Crystal; Symmetry; Functional; Formation energy [eV atom⁻¹]
Cu₂CdI₄; No. 121; LDA; -0.59